Compound  Symmetry  Case  Functional  Remark  Result
BiRhF₆  R3̄, rhombohedral  Co incorporated on the Rh sublattice (Co_Rh), site fraction 1/4  r2SCAN  -  lattice constant a 5.241 Å; c-axis length 14.82 Å; average of the 6 shortest interatomic distances from the doping site 1.939 Å; relative change in volume per atom -0.482 %
Hf₄Se₅Te₃  Pm, monoclinic  sheet, 1L  r2SCAN+D3(BJ)  -  cleaving energy 0.3 J m-2
Hf₅Mo₅Ge₆  P321, trigonal  neutral Hf-site vacancy (V_Hf) (15-fold site), 32-atom cell, chemical potentials of the pure elements  MACE-MPA-0 (machine-learned potential)  -  ΔEf 2.7 eV
CaMgP  I4/mmm, tetragonal  Pb incorporated on the Mg sublattice (Pb_Mg), site fraction 1/10  MACE-MPA-0 (machine-learned potential)  -  energy of substitution 0.6 eV
ZnHg3S2TeSe  Imm2  -  r2SCAN  -  E_f -0.3 eV per atom
Ga₃Al₂P₂Sb₃  R3m, rhombohedral  -  r2SCAN  -  volume per atom 25 Å³/atom
Sc₃O(112̄0) surface  P6₃22, hexagonal  13.9 Å thick film  HSE12s  doubtful: it includes the strain energy of another functional's geometry  surface energy 1.5 J m-2
Mg₈In₃  C2/m, monoclinic  -  PET-OMat-S (machine-learned potential)  -  E_f -0.1 eV per atom
In₄Te₂SeS  R3m, rhombohedral  P incorporated on the Te sublattice (P_Te) (site 2 of 2), site fraction 1/8  rVV10  -  energy of substitution 1.0 eV
HfZrS₃Te  P3̄m1, trigonal  -  MS0  -  density of states within about 0.4 eV of the Fermi energy 0.264 states/eV per atom
GdAg₂  I4/mmm, tetragonal  -  r2SCAN  -  magnetic moment 2.4 μB per atom
ilmenite-type ZnSnO3  R-3  (11-20) surface, 5.3 Å film  LDA  doubtful: it includes the strain energy of another functional's geometry  surface energy 1.4 J m-2